First-principles data

Crystal  Case  Functional  Result
transition state for gas-phase ligand exchange between HfCl4 and In(CH3)3 to give Hf(CH3)Cl3 and In(CH3)2Cl  singlet path, step 2 of 2  ωB97X-D3(BJ)  magnitude of the imaginary frequency 61 cm-1; total Hirshfeld charge on the first reactant's atoms -0.22 e
second transition state in the aqueous cleavage of the Sn-O bond of Sn(OH)3-OIn(OH)2(H2O) (a cluster model of an oxide of In, Ga, Zn or Sn, such as IGZO or ITO) by HCl  3 further explicit waters, etchant at 1 mol/L, its parts already together, a path on which the metal first binds the new group; at this point: Sn-O breaks  B3LYP-D4/C-PCM  magnitude of the imaginary frequency 86 cm-1